[PBEsol] MgZnSe₂ (space group No. 156), +1.5% uniaxial strain along [0001]: cell volume per atom = 24.4 A^3/atom
[r²SCAN] Mg₂PdAl (space group No. 123), -3.6% uniaxial strain along [100]: lattice constant c = 4.148 Å, calculated density = 4.516 g/cm³, mean nearest-neighbour distance = 2.842 Å, minimum distance from Pd to its nearest neighbors = 2.842 Å, first-shell Pd bond distance (max.) = 2.925 Å, mean transverse strain ε_trans = 1.610 %